Simulation summary

Q: What does GFN1-xTB (tight binding) give for W3ReS8 (P-6m2) (under biaxial strain of +1.5% in the (0001) plane, other dimensions fixed) (remark: doubtful: it relaxed to a cell whose proportions differ from the given one's by over 8%)?
A: The near-Fermi-level density of states (DOS, window half-width ≈ 0.4 eV) is 0.185 states/eV per atom, the elastic strain energy is 5.247 meV atom⁻¹ and the average in-plane stress (tensile positive) is 3.285 GPa.

Q: What does MS-PBEl give for Ti3O (R32) (P = 2 GPa)?
A: The near-Fermi-level density of states (DOS, window half-width ≈ 0.4 eV) is 0.676 states/eV per atom.

Task: estimate the SOGGA result for PbCd6S3Se4 (R3m) (remark: doubtful).
Answer: near-Fermi-level density of states (DOS, window half-width ≈ 0.4 eV) 0.203 states/eV per atom

Task: estimate the DFT-PBEsol result for FeRuO4 (Imm2).
Answer: near-Fermi-level density of states (DOS, window half-width ≈ 0.4 eV) 0.707 states/eV per atom and highest spin moment of any atom 1.232 μB